Computed values

- amorphous InGaZnO4, O atom (bonded to 2 In and 1 Ga; 3.09 Å from the defect) at an O vacancy holding one H (charge +1; as H on metal; the missing O was bonded to 3 In and 1 Zn; nearest metals Zn at 1.8 Å, In at 2.2 Å, In at 2.3 Å, In at 2.5 Å and Zn at 3.0 Å): DFT (r2SCAN) (remark: not checked against measurements; a learned potential made the glass; without the cell's charged background, about 0.2 eV higher per unit of positive charge; with the core hole its sign may differ) initial-state O 1s core-level shift (CLS) from the mean O binding energy in the defect-free film 0.20 eV, O 1s binding energy shift in the initial-state approximation, relative to the same atom without the defect 0.30 eV
- monoclinic HfO2 (P21/c), Mn on Hf's site, charge 0, spin 3/2, about C1 symmetry, nucleus: Hf with 7 O at 2.04 to 2.22 Å, 3.1 Å from the atom with the most spin: PBEsol on HSE06 geometries net unpaired spin inside the atomic Voronoi polyhedron 0.005 electrons
- AlP (F-43m, no. 216), shear displacement of 1/2[1-10] across the (110) slip plane: DFT (r2SCAN) (remark: not checked against measurements) unstable stacking fault energy γ_usf with in-plane relaxation also allowed 1734 mJ/m², position of the unstable stacking fault as a fraction of the slip vector (normal and lateral relaxation) 0.5
- h-BN on monolayer MoS2, model's 52 S atoms bonded to three Mo in the monolayer MoS2 in a stack: PBEsol on HSE06+D3(BJ) geometries (remark: atoms' shifts narrowly missed their lab check; one small model of the interface) mean initial-state S 2p binding-energy shift (relative to the mean line inside the monolayer MoS2) 0.00 eV, lowest initial-state S 2p binding-energy shift (relative to the mean line inside the monolayer MoS2) 0.00 eV, highest initial-state S 2p binding-energy shift (relative to the mean line inside the monolayer MoS2) 0.00 eV
- a 3-atom Ir cluster on graphene, lowest form found, unreacted with the surface: rev-vdW-DF2 (remark: the same calculation in r2SCAN+rVV10 missed its lab check) cluster binding energy per atom vs. separated adatoms on the surface (positive = bound) 2.13 eV, energy required to detach a single atom from the cluster onto the bare surface as an isolated adatom 3.10 eV, energy per metal atom referenced to the bulk phase of the metal 4.06 eV, per-atom atomization energy of the supported cluster, to free atoms and the bare surface 3.65 eV
- surface reaction CH3CHC* + O* ⟶ CH2CHC* + OH* on the Co(0001) slab: harmonic transition-state theory on optB88-vdW//rev-vdW-DF2 (remark: the same calculation in rev-vdW-DF2 missed its lab check on barriers) log10 of the site-normalized forward rate constant in s⁻¹ at unit coverages, 200 °C 2.6, log10 of the site-normalized forward rate constant in s⁻¹ at unit coverages, 300 °C 4.4, log10 of the site-normalized forward rate constant in s⁻¹ at unit coverages, 400 °C 5.6, log₁₀(k_−1/s⁻¹), reverse step, per site with θ = 1 for each reacting adsorbate, T = 300 °C 7.9
- gaseous BH2(OH2), name: aquadihydridoboron: B2GP-PLYP-D3(BJ)//ωB97X-D3(BJ) (remark: not checked against measurements; the neutral has a lower form) first vertical ionization energy 6.62 eV, adiabatic ionization potential 5.53 eV, AEA (anion consists of loosely bound fragments) 3.55 eV
- amorphous SiO2 with 4.1 OH/nm², band of the antisymmetric Si-O stretch of O bonded to two Si (the lower in wavenumber of 2 such; one mode per cell) at the reacting site after the step O-H* + O-SiH3* → (O)2SiH2* + H2 (earlier: SiH3(NiPr2) binds at O-H and loses NiPr2 as HNiPr2), 1.5 nm² per periodic cell: r²SCAN+rVV10 (remark: such values missed their lab check in r2SCAN+rVV10; one small patch, and a learned potential made the glass; the product may have lower forms) harmonic wavenumber 1052 cm-1, harmonic frequency ω of the deuterated analog (D for H) 1029 cm-1
- hydrogenated amorphous silicon carbon nitride (SiCN:H) with 39 at.% H (model composition Si36N22C28H54), one N2 molecule, site of lowest insertion energy in one supercell, nearest atom of the unperturbed glass 2.75 Å from its center, tightest contact N–H 2.65 Å, thermal motion neglected: r²SCAN+rVV10 (remark: the glass is a bond-switching model) highest harmonic vibrational wavenumber of the guest in the rigid glass 2490 cm-1, 2nd highest guest harmonic frequency in the frozen-host approximation 130 cm-1, 3rd highest harmonic frequency from the guest-only partial Hessian 110 cm-1, 4th highest harmonic frequency from the guest-only partial Hessian 80 cm-1, 5th highest harmonic frequency from the guest-only partial Hessian 60 cm-1, 6th highest harmonic frequency from the guest-only partial Hessian 40 cm-1
- NO adsorbate layer on the mixed Mo–Si termination of tetragonal MoSi2(110), slab cell with a surface area of 1.25 nm²: RPBE//rev-vdW-DF2 (remark: not checked against measurements; at best metastable in rev-vdW-DF2; lies above a mixture of thinner and denser layers in rev-vdW-DF2) integral adsorption energy per adsorbate at 11.2 nm⁻² (negative if bound) -1.13 eV
- TiAlN2 (I41/amd, no. 141), hydrogen trapped by the titanium vacancy, 1 N adjacent to H, one Al atom relocated from its regular position to one of the Ti sites: DFT (r2SCAN) shortest H-N interatomic distance 1.03 Å, off-center displacement of H from the vacancy at the nearest ideal Al site 0.98 Å
- non-crystalline In–Ga–Zn oxide with [In]:[Ga]:[Zn] = 2:1:3, O atom (neighbours Zn at 1.96 Å (which has 4 O), Zn at 1.98 Å (4 O), Zn at 2.15 Å (4 O), In at 2.22 Å (6 O); H at 2.28 Å; 2.28 Å from the defect) at interstitial H (charge 0; as H on metal; nearest metals Zn at 1.7 Å, In at 2.0 Å, Zn at 2.8 Å, Zn at 2.9 Å and Zn at 3.0 Å): HSE06 on r²SCAN geometries (remark: a learned potential made the glass; the structure isn't a minimum in HSE06; this form is never the stable one in HSE06) s contribution to the local spin moment in the PAW sphere 0.005 electrons, on-site p spin magnetisation within the PAW radius 0.142 electrons